Calculated properties

According to DD-PBE0 on HSE06 geometries, the H_i-C_Al complex in α-Al2O3 (space group #167) (spin-1/2 center with charge +1 and roughly C1 symmetry) (remark: this charge is never the stable one) has a net spin on all the Al atoms of 0.04 electrons, a net spin on all the C atoms of 0.68 electrons, a net spin on all the H atoms of 0.01 electrons and a net spin on all the O atoms of 0.27 electrons.

According to DFT-HSE06, N_i in AlN (q = +1, S = 1, approx. Cs point group) has a net spin on all the Al atoms of 0.14 electrons and a net spin on all the N atoms of 1.86 electrons.